gaseous Se(vinyl)2, name: divinylselenium | binary-encounter-Bethe (BEB) theory on Hartree-Fock orbitals with an ωB97M-V threshold (remark: not checked against measurements) | peak total electron-impact ionization cross section 13.7 Å² | electron energy at the peak of the ionization cross section 68 eV
gaseous Fe(O2CH)2, name: bis(formato)iron | binary-encounter-Bethe (BEB) theory on Hartree-Fock orbitals with an ωB97M-V threshold (remark: not checked against measurements; Hartree-Fock's electronic state may differ from DFT's) | peak total electron-impact ionization cross section 11.2 Å² | electron energy at the peak of the ionization cross section 104 eV
gaseous GaMe2(NH3), name: amminedimethylgallium | binary-encounter-Bethe (BEB) theory on Hartree-Fock orbitals with an ωB97M-V threshold (remark: not checked against measurements) | peak total electron-impact ionization cross section 13.0 Å² | electron energy at the peak of the ionization cross section 70 eV
gaseous GaH(NEtMe), name: (ethylmethylamido)hydridogallium | binary-encounter-Bethe (BEB) theory on Hartree-Fock orbitals with an ωB97M-V threshold (remark: not checked against measurements) | peak total electron-impact ionization cross section 13.8 Å² | electron energy at the peak of the ionization cross section 74 eV
gaseous HfCl2(OMe), name: dichloro(methoxo)hafnium | binary-encounter-Bethe (BEB) theory on Hartree-Fock orbitals with an ωB97M-V threshold (remark: not checked against measurements; Hartree-Fock's electronic state may differ from DFT's) | peak total electron-impact ionization cross section 14.3 Å² | electron energy at the peak of the ionization cross section 74 eV
gaseous BCl(NH2)2, name: diaminochloroborane | binary-encounter-Bethe (BEB) theory on Hartree-Fock orbitals with an ωB97M-V threshold (remark: not checked against measurements) | peak total electron-impact ionization cross section 9.81 Å² | electron energy at the peak of the ionization cross section 76 eV
gaseous SeF3, name: selenium trifluoride | binary-encounter-Bethe (BEB) theory on Hartree-Fock orbitals with an ωB97M-V threshold (remark: not checked against measurements) | peak total electron-impact ionization cross section 5.84 Å² | electron energy at the peak of the ionization cross section 110 eV
gaseous BH3, name: borane | binary-encounter-Bethe (BEB) theory on Hartree-Fock orbitals with an ωB97M-V threshold (remark: not checked against measurements) | peak total electron-impact ionization cross section 3.24 Å² | electron energy at the peak of the ionization cross section 66 eV
gaseous Ni(EtCp)2, name: bis(ethylcyclopentadienyl)nickel | binary-encounter-Bethe (BEB) theory on Hartree-Fock orbitals with an ωB97M-V threshold (remark: not checked against measurements; Hartree-Fock's electronic state may differ from DFT's) | peak total electron-impact ionization cross section 34.0 Å² | electron energy at the peak of the ionization cross section 77 eV
gaseous SiBr(OMe)3, name: bromotrimethoxysilane | binary-encounter-Bethe (BEB) theory on Hartree-Fock orbitals with an ωB97M-V threshold (remark: not checked against measurements) | peak total electron-impact ionization cross section 18.4 Å² | electron energy at the peak of the ionization cross section 80 eV
gaseous SiHF2Cl, name: chlorodifluorosilane | binary-encounter-Bethe (BEB) theory on Hartree-Fock orbitals with an ωB97M-V threshold | peak total electron-impact ionization cross section 7.15 Å²
gaseous TaO(NH2), name: amidooxotantalum | binary-encounter-Bethe (BEB) theory on Hartree-Fock orbitals with an ωB97M-V threshold (remark: not checked against measurements; Hartree-Fock's electronic state may differ from DFT's; spin-contaminated) | peak total electron-impact ionization cross section 8.98 Å² | electron energy at the peak of the ionization cross section 72 eV
gaseous CoF2, name: cobalt difluoride | binary-encounter-Bethe (BEB) theory on Hartree-Fock orbitals with an ωB97M-V threshold (remark: not checked against measurements; Hartree-Fock's electronic state may differ from DFT's) | peak total electron-impact ionization cross section 4.99 Å² | electron energy at the peak of the ionization cross section 127 eV
gaseous GeO(OH)2, name: dihydroxooxogermanium | binary-encounter-Bethe (BEB) theory on Hartree-Fock orbitals with an ωB97M-V threshold (remark: not checked against measurements) | peak total electron-impact ionization cross section 7.77 Å² | electron energy at the peak of the ionization cross section 90 eV
gaseous SeCl(OEt), name: chloro(ethoxo)selenium | binary-encounter-Bethe (BEB) theory on Hartree-Fock orbitals with an ωB97M-V threshold (remark: not checked against measurements) | peak total electron-impact ionization cross section 13.4 Å² | electron energy at the peak of the ionization cross section 74 eV
gaseous Ta(O)Me, name: methyloxotantalum | binary-encounter-Bethe (BEB) theory on Hartree-Fock orbitals with an ωB97M-V threshold (remark: not checked against measurements; Hartree-Fock's electronic state may differ from DFT's; spin-contaminated) | peak total electron-impact ionization cross section 9.63 Å² | electron energy at the peak of the ionization cross section 70 eV
gaseous MoBr(CO)2, name: bromodicarbonylmolybdenum | binary-encounter-Bethe (BEB) theory on Hartree-Fock orbitals with an ωB97M-V threshold (remark: not checked against measurements; Hartree-Fock's electronic state may differ from DFT's; a ground state's spin is unsure) | peak total electron-impact ionization cross section 13.6 Å² | electron energy at the peak of the ionization cross section 77 eV
gaseous SiH2(thf), name: dihydrido(tetrahydrofuran)silicon | binary-encounter-Bethe (BEB) theory on Hartree-Fock orbitals with an ωB97M-V threshold (remark: not checked against measurements) | peak total electron-impact ionization cross section 15.6 Å² | electron energy at the peak of the ionization cross section 70 eV
gaseous CF3C≡CH, name: 3,3,3-trifluoropropyne | binary-encounter-Bethe (BEB) theory on Hartree-Fock orbitals with an ωB97M-V threshold | peak total electron-impact ionization cross section 7.63 Å²
gaseous RuCpH, name: (cyclopentadienyl)hydridoruthenium | binary-encounter-Bethe (BEB) theory on Hartree-Fock orbitals with an ωB97M-V threshold (remark: not checked against measurements; Hartree-Fock's electronic state may differ from DFT's) | peak total electron-impact ionization cross section 17.0 Å² | electron energy at the peak of the ionization cross section 74 eV
gaseous AlCl3(NH3), name: amminetrichloroaluminium | binary-encounter-Bethe (BEB) theory on Hartree-Fock orbitals with an ωB97M-V threshold (remark: not checked against measurements) | peak total electron-impact ionization cross section 14.6 Å² | electron energy at the peak of the ionization cross section 70 eV
gaseous Ti(OH), name: hydroxotitanium | binary-encounter-Bethe (BEB) theory on Hartree-Fock orbitals with an ωB97M-V threshold (remark: not checked against measurements; Hartree-Fock's electronic state may differ from DFT's; a ground state's spin is unsure) | peak total electron-impact ionization cross section 6.28 Å² | electron energy at the peak of the ionization cross section 68 eV
gaseous SnI3, name: tin triiodide | binary-encounter-Bethe (BEB) theory on Hartree-Fock orbitals with an ωB97M-V threshold (remark: not checked against measurements) | peak total electron-impact ionization cross section 19.3 Å² | electron energy at the peak of the ionization cross section 52 eV
gaseous SiCpMe3, name: (cyclopentadienyl)trimethylsilane | binary-encounter-Bethe (BEB) theory on Hartree-Fock orbitals with an ωB97M-V threshold (remark: not checked against measurements) | peak total electron-impact ionization cross section 22.8 Å² | electron energy at the peak of the ionization cross section 72 eV
gaseous RuS, name: ruthenium monosulfide | binary-encounter-Bethe (BEB) theory on Hartree-Fock orbitals with an ωB97M-V threshold (remark: not checked against measurements; Hartree-Fock's electronic state may differ from DFT's) | peak total electron-impact ionization cross section 10.1 Å² | electron energy at the peak of the ionization cross section 60 eV
gaseous W(vinyl)F5, name: pentafluoro(vinyl)tungsten | binary-encounter-Bethe (BEB) theory on Hartree-Fock orbitals with an ωB97M-V threshold (remark: not checked against measurements; Hartree-Fock's electronic state may differ from DFT's) | peak total electron-impact ionization cross section 11.9 Å² | electron energy at the peak of the ionization cross section 108 eV
gaseous SeBr4, name: selenium tetrabromide | binary-encounter-Bethe (BEB) theory on Hartree-Fock orbitals with an ωB97M-V threshold (remark: not checked against measurements) | peak total electron-impact ionization cross section 19.2 Å² | electron energy at the peak of the ionization cross section 62 eV
gaseous SnF4(NCMe), name: (acetonitrile)tetrafluorotin | binary-encounter-Bethe (BEB) theory on Hartree-Fock orbitals with an ωB97M-V threshold (remark: not checked against measurements; its ionization threshold is unsure) | peak total electron-impact ionization cross section 11.8 Å² | electron energy at the peak of the ionization cross section 103 eV
gaseous GaBrI, name: bromoiodogallium | binary-encounter-Bethe (BEB) theory on Hartree-Fock orbitals with an ωB97M-V threshold (remark: not checked against measurements) | peak total electron-impact ionization cross section 12.1 Å² | electron energy at the peak of the ionization cross section 58 eV
gaseous Co(acac)2, name: bis(acetylacetonato)cobalt | binary-encounter-Bethe (BEB) theory on Hartree-Fock orbitals with an ωB97M-V threshold (remark: not checked against measurements; its ionization threshold is unsure; Hartree-Fock's electronic state may differ from DFT's) | peak total electron-impact ionization cross section 29.6 Å² | electron energy at the peak of the ionization cross section 87 eV
gaseous SiS, name: silicon monosulfide | binary-encounter-Bethe (BEB) theory on Hartree-Fock orbitals with an ωB97M-V threshold | peak total electron-impact ionization cross section 7.55 Å²
gaseous NF2Cl, name: chlorodifluoroamine | binary-encounter-Bethe (BEB) theory on Hartree-Fock orbitals with an ωB97M-V threshold (remark: not checked against measurements) | peak total electron-impact ionization cross section 6.19 Å² | electron energy at the peak of the ionization cross section 100 eV